Calculated properties

Crystal; Space group; System; Theory; Remark; Result; experimental value
Rb2MnCl4Br2; I4/mmm; -; r2SCAN; -; electron effective mass 0.76 m_e; -
Lu2O3; C2/m; -; DD-RSH-CAM+SOC; -; computed smallest direct gap 6.893 eV; Lu2O3 (cubic, Ia-3): band gap 5.8 eV
LaTi2PdAu; I4mm; -; PBEsol; -; formation energy -0.37 eV/atom; -
SnNI; P4/nmm; in the CeNI lattice; HSE06+D3(BJ); -; computed band gap 0.00 eV; -
Sr2MgSe3; P-3m1; -; PBEsol; -; computed smallest direct gap 2.297 eV; -
ordered Mg0.2Zn0.8S; R3m; -; rev-vdW-DF2; doubtful: it includes the strain energy of another functional's geometry; formation energy -1.03 eV/atom; -
β-Ga2Se3; Cc; (001) in-plane biaxial strain of +1.6%; r2SCAN; -; "longest distance from Ga to its first shell of neighbours 2.484 Å; strain normal to the (001) plane -0.487 %"; -
RuPSe; P21/c; -; N12-SX; -; computed smallest direct gap 1.596 eV; -
RuZn2Ge; P63/mmc; -; r2SCAN; -; volume 15.3 Å³/atom; -
La5Ag; P4/mmm; (110) in-plane biaxial strain of +1%; LDA; -; computed band gap 0.00 eV; -
Ba3Pb3Sr2Ta4O18; P-6; -; r2SCAN; -; "hole mass (harmonic mean over directions) 5.702 m_e; highest zone-centre vibration of the computed cell 818.7 cm⁻¹; energy of mixing from Ba3SrTa2O9 and Pb3SrTa2O9 in the P63/m structure 5.405 meV/atom"; -
SrLaAuS3; Cmcm; on the lattice of SrYAuS3; MS1; -; computed smallest direct gap 1.874 eV; -